DFT-PBEsol predicts that pseudocubic Si3P4 in P-43m has a G_H of 56.59 GPa, a modulus of elasticity (Hill average) of 135.6 GPa, an elastic stiffness constant C11 of 129.9 GPa, an elastic stiffness constant C12 of 47.32 GPa, an elastic stiffness constant C44 of 69.88 GPa and a Poisson's ratio (Hill) of 0.198. PET-OMat-S (machine-learned potential) gives tetragonal AuGaTe2 in I-42d a minimum optical phonon frequency ω_min at the Γ point (imaginary modes negative) of 19.52 1/cm.